Computed values

KLuS2 (R-3m), -1.5% biaxial strain in the (10-10) plane by HSE06@PBE → theoretical direct gap Eg,dir 4.206 eV
Gd3PbVO8 (Cmcm) by PBE+U → highest spin magnetic moment among all atomic sites 6.840 μ_B
cubic GaN by GFN1-xTB (tight binding) → B0 97 GPa [experimental value: GaN (wurtzite, P63mc): bulk modulus = 195 GPa]
CoCu2In (P4/mmm) by revTPSS → mean carrier speed at the Fermi energy 3.403 10⁵ m/s
Ti4Si3Ge (P2/m), +0.75% uniaxial strain along [100] by PET-MAD-S 1.6 (machine-learned potential) → volume 14.9 Å3/atom
HfTiN2 (P-6m2) by PET-MAD-S 1.6 (machine-learned potential) → c44 154.8 GPa, Poisson's ratio from the Hill-averaged bulk and shear moduli 0.182, aggregate compressional wave velocity VP 6.960 km/s, vt (polycrystal) 4.340 km/s, Debye temperature ΘD from the average sound velocity 649.9 K
ordered Sn0.5Si0.5C (P3m1, no. 156) by HSE06@PBE → theoretical electronic band gap 1.93 eV
ordered ZrTaSi1.5Ge0.5 (Pm, no. 6) by DFT (PBE) → heat of formation -0.37 eV/atom
Pb2SbI (P3m1, no. 156) by DFT (PBEsol) → wavenumber of the lowest-lying optical phonon at the Brillouin zone centre (negative if imaginary) 50.07 1/cm
BeZn3S4 (P3m1) by DFT (PBEsol) → density 3.846 g/cm³, nearest-neighbor distance averaged over all atoms 2.236 Å, a-axis length 3.695 Å, cell length c 12.17 Å, average distance from the Be site to its 4 nearest neighbors 2.190 Å
GeSi5 (Cm, no. 8), -1.2% isotropic strain within the (001) plane by GFN1-xTB (tight binding) → ΔE vs. the undeformed cell 3.275 meV per atom, direction-averaged in-plane stress σip (positive for tension) -1.851 GPa
LiNbO2S (Cc, no. 9) by r2SCAN meta-GGA (remark: doubtful) → hole effective mass (harmonic mean over directions) 0.762 m_e